DFT results

Task: estimate the r2SCAN result for glassy iron-zirconium-boron (72 at.% Fe, 11 at.% Zr and 17 at.% B) (remark: a learned potential made the glass; the density missed its lab check).
Answer: E 134.650 GPa, mean coordination by solid-angle shells 12.013 and mean bond length by solid-angle shells 2.558 Å

Task: estimate the r2SCAN result for amorphous Zr54Ta21Y14Si11 (remark: a learned potential made the glass; the density missed its lab check).
Answer: E 71.429 GPa, mean coordination by solid-angle shells 12.057 and mean bond length by solid-angle shells 3.164 Å

Q: What does r2SCAN give for glassy iron-silicon-boron-phosphorus (80 at.% Fe, 7 at.% Si, 8 at.% B and 5 at.% P) (remark: a learned potential made the glass)?
A: The E is 123.880 GPa.

Task: estimate the r2SCAN result for glassy iron-cobalt-boron (74 at.% Fe, 16 at.% Co and 10 at.% B) (remark: a learned potential made the glass).
Answer: E 153.834 GPa